the reaction Mo(PF3)6(g) + 6 H2(g) → Mo(s) + 4 PF3(g) + 2 PH3(g) + 6 HF(g) / ωB97M(2) with measured sublimation enthalpies (remark: the same calculation in ωB97M-V missed its lab check) / 298 K reaction enthalpy: 5.83 eV
reaction 3 Mo(C6H6)2(g) + 6 SiH2Cl2(g) → Mo3Si(s) + 6 C6H6(g) + SiCl4(g) + 4 SiCl2(g) + 6 H2(g) / ωB97M(2) with measured sublimation enthalpies and rev-vdW-DF2's formation energy of the solid (remark: the same calculation in ωB97M-V missed its lab check) / 298 K reaction enthalpy: 0.86 eV
reaction 2 Co(iPr-dad)2(g) + 9 Al(CH3)3(g) + 49/6 H2(g) → Co2Al9(s) + 76/9 CH3CHCH2(g) + 8 HCN(g) + 77/3 CH4(g), iPr-dad: 1,4-diisopropyl-1,4-diazabutadiene / ωB97M-V with measured sublimation enthalpies and rev-vdW-DF2's formation energy of the solid (remark: this method missed its lab check) / 298 K reaction enthalpy: -4.24 eV
the reaction Ir(MeCp)(cod)(g) + 9/2 chd(g) → Ir(s) + 9/2 C6H6(g) + 7 C2H4(g), chd: 1,3-cyclohexadiene, cod: 1,5-cyclooctadiene / CCSD(T) with measured sublimation enthalpies / 298 K reaction enthalpy: 1.09 eV
the reaction Ru(PhEt)(chd)(g) + 5 CH3CH(CH3)OH(g) → Ru(s) + 5 CH3C(CH3)O(g) + 7 C2H4(g), PhEt: ethylbenzene, chd: 1,3-cyclohexadiene / ωB97M-V with measured sublimation enthalpies (remark: this method missed its lab check) / 298 K reaction enthalpy: 4.30 eV
reaction 11/2 AlH3(N(CH3)3)(g) + TaF5(g) → Al3Ta(s) + 5/2 AlHF2(g) + 11/2 N(CH3)3(g) + 7 H2(g) / ωB97M(2) with measured sublimation enthalpies and rev-vdW-DF2's formation energy of the solid (remark: the same calculation in ωB97M-V missed its lab check) / 298 K reaction enthalpy: -0.81 eV
reaction Rh(hfac)(CO)2(g) + 3 (CH3)2NNH2(g) → Rh(s) + 3 CH3NCH2(g) + 3 HCN(g) + 4 CO(g) + 1/2 H2(g) + 6 HF(g), hfac: hexafluoroacetylacetonate / ωB97M-V with measured sublimation enthalpies (remark: this method missed its lab check) / 298 K reaction enthalpy: 2.45 eV
reaction TiF4(g) + 5/2 [AlI3]2(g) + 7/2 H2(g) → TiAl(s) + 4 AlFI2(g) + 7 HI(g) / ωB97M(2) with measured sublimation enthalpies and rev-vdW-DF2's formation energy of the solid (remark: the same calculation in ωB97M-V missed its lab check) / 298 K reaction enthalpy: 8.62 eV
reaction 3 Ir(acac)(CO)2(g) + 5 SiH3CH3(g) → Ir3Si5(s) + 3 CH3C(O)CHCCH2(g) + C2H4(g) + 9 CO(g) + 29/2 H2(g), acac: acetylacetonate / CCSD(T) with measured sublimation enthalpies and rev-vdW-DF2's formation energy of the solid / 298 K reaction enthalpy: 8.72 eV
the reaction 5 MoI4(g) + 38/3 SiH3Cl(g) → Mo5Si3(s) + 20/3 SiClI3(g) + 3 SiCl2(g) + 19 H2(g) / ωB97M(2) with measured sublimation enthalpies and rev-vdW-DF2's formation energy of the solid (remark: the same calculation in ωB97M-V missed its lab check) / 298 K reaction enthalpy: -10.36 eV
the reaction NbCl5(g) + 13/2 SiH2I2(g) → NbSi2(s) + 5/4 SiCl4(g) + 13/4 SiI4(g) + 13/2 H2(g) / ωB97M(2) with measured sublimation enthalpies and rev-vdW-DF2's formation energy of the solid (remark: the same calculation in ωB97M-V missed its lab check) / 298 K reaction enthalpy: -3.32 eV
reaction Ni(PF3)4(g) + Al(C2H5)3(g) → NiAl(s) + 4 PF3(g) + 3 C2H4(g) + 3/2 H2(g) / ωB97M(2) with measured sublimation enthalpies and rev-vdW-DF2's formation energy of the solid (remark: the same calculation in ωB97M-V missed its lab check) / 298 K reaction enthalpy: 4.94 eV